Q: What does r2SCAN give for a tungsten interstitial defect (W_i) in ordered Sc0.125Al0.875N in Cm, monoclinic (alloy with an ordered atomic arrangement)?
A: The shortest W–N bond length, q = -1 is 2.05 Å and the shortest W–N bond length, q = -2 is 2.08 Å.